Computed values

revTPSS gives Ir2AlInO8 (P-1) (remark: doubtful: it includes the strain energy of another functional's geometry) an energy of mixing from IrInO4 and IrAlO4 in the P21/c structure of 27.35 meV/atom.